DFT results

cubic Y2O3 (Ia-3), Mn incorporated on the Y sublattice, charge -1, spin 5/2, on the Y site with 6 O at a mean 2.28 Å, about S6 symmetry, nucleus: Mn with 6 O at 2.30 Å, part of the defect and with the most spin by PBEsol on HSE06 geometries (remark: transition-metal guests' couplings missed their lab check; the orbital term is left out, and may be large) => A_iso(⁵⁵Mn) -128 MHz, ⁵⁵Mn anisotropic hyperfine coupling b (A∥ = a + 2b) -1.32 MHz
hexagonal gallium(III) nitride, (Mn(Ga)–Nᵢ) defect complex, charge -1, spin 2, about Cs symmetry, nucleus: Mn with 5 N at 1.92 to 2.12 Å, part of the defect and with the most spin by DFT-HSE06 (remark: transition-metal guests' couplings missed their lab check; the orbital term is left out, and may be large) => A_iso(⁵⁵Mn) -106 MHz, ⁵⁵Mn anisotropic hyperfine coupling b (A∥ = a + 2b) 20.7 MHz
sinoite (disilicon dinitride oxide), Mn(Si), charge -1, spin 2, about C1 symmetry, nucleus: Mn with 1 O at 1.81 Å and 3 N at 1.87 to 1.96 Å, part of the defect and with the most spin by DFT-HSE06 (remark: transition-metal guests' couplings missed their lab check; the orbital term is left out, and may be large) => A_iso(⁵⁵Mn) -110 MHz, ⁵⁵Mn anisotropic hyperfine coupling b (A∥ = a + 2b) -23.5 MHz